[PBEsol] ScAl3GeO8 in Cm: static dielectric constant κ = 10.3